(100)-oriented monoclinic Ti4Mo3 surface in C2/m, 9.5 Å thick / PBEsol / surface energy 2.7 J/m2